Computed values

1. C5H4CoNO3P (P21/c): r2SCAN+rVV10 elastic tensor component C11 44.2 GPa, elastic tensor component C12 19.3 GPa, elastic tensor component C13 22.2 GPa, elastic tensor component C22 41.3 GPa, elastic tensor component C23 21.0 GPa, elastic tensor component C33 27.9 GPa
2. Sr2Pd5Pt5 (Pmmm): DFT (r2SCAN) elastic tensor component C44 60.6 GPa, elastic tensor component C55 59.8 GPa, elastic tensor component C66 66.1 GPa